When monoclinic FeLiK2I6 (P2_1/c) is calculated with r2SCAN+rVV10, the theoretical lowest direct bandgap is 0.95 eV. When monoclinic Sc4Lu3TlO12 (Pm) is calculated with HSE06, the theoretical lowest direct bandgap is 3.90 eV and the density ρ is 7.59 g cm⁻³. We ran HSE06 on Pb2AuI7 (P-1) and found that its theoretical lowest direct bandgap is 1.51 eV. When rhombohedral PbSb2Te4 (R-3m) is calculated with HSE06, the theoretical lowest direct bandgap is 0.61 eV. When hexagonal LuLiTe2 (P6_3mc) is calculated with HSE06, the theoretical lowest direct bandgap is 2.86 eV. When monoclinic PbCs (C2/c) is calculated with HSE06, the theoretical lowest direct bandgap is 1.16 eV. We ran HSE06 on KAlMo2O8 (P-3m1) and found that its theoretical lowest direct bandgap is 5.60 eV, its density ρ is 3.31 g cm⁻³ and its formation energy with respect to competing phases is -22 meV atom⁻¹. Experimentally, it has a density of 3.4 g/cm³ (X-ray density). We ran PBE0 on monoclinic CuFe2Sn2O10H4 (P2_1/c) and found that its theoretical lowest direct bandgap is 4.33 eV and its density ρ is 5.47 g cm⁻³.